compound & symmetry & system & method & calculated VBM–CBM gap [eV] \\
\hline
MgCd3S4 & P-43m & - & mTASK & 3.63 \\
MoAl5 & P6_322, no. 182 & - & PBEsol+DMFT & 0.00 \\
CuAuAgIn & P42/mmc & on the lattice of PdAuAgIn & HSE & 0.00 \\
MgBe3C8 & Immm, no. 71 & - & HSE & 2.86 \\
AgIn3As2Te2 & P-4m2 & - & SCAN+rVV10 & 0.00 \\
Cs3Ag2Br & P4/mmm, no. 123 & - & HSE & 0.41 \\
SrSnS2 & Cm, no. 8 & - & HSE & 0.86 \\
Mn3Cu & Pm-3m & on the lattice of Mn3Pt & rMS-RPBEl & 0.00 \\